First-principles data

NaLi2BiI6 [R3, rhombohedral], (0001) biaxial strain, ε_∥ = +3%, ε_⊥ = 0 by DD-RSH-CAM+SOC → computed E_g 2.97 eV
Al4GeHfO10 [Amm2, orthorhombic], at 5 GPa by HSE → min. optical phonon freq. at Γ (imag. as negative) 127.6 cm^-1